Computed values

Calculations on H diffusion in Ir (bulk) with r2SCAN+rVV10 (remark: the same calculation in r2SCAN missed its lab check) yield an activation energy for interstitial H migration of 0.33 eV.
Calculations on H diffusion along the symmetric tilt grain boundary of hcp Ti with boundary plane (11-21) and tilt axis [1-100] with DFT-r2SCAN (remark: this method missed its lab check) yield a barrier to interstitial diffusion of H along [1-100] of 0.31 eV and a barrier to interstitial diffusion of H along [11-2-6] of 0.32 eV.
With DFT-PBEsol, we obtain for volume diffusion of H in BCC Nb (remark: the same calculation in r2SCAN missed its lab check) an activation energy for interstitial H migration of 0.15 eV.
With DFT-PBEsol, we obtain for H diffusion along the coincidence interface of Mo(110) with β-Si3N4(0001) (matched at 15:2 surface cells, rotated by 19.5°, Si3N4 strained by 3.6% and 1.5%) (remark: the same calculation in r2SCAN missed its lab check; an idealized interface) a barrier to interstitial diffusion of H along [-111] of 1.11 eV and a barrier to interstitial diffusion of H along [1-12] of 0.83 eV.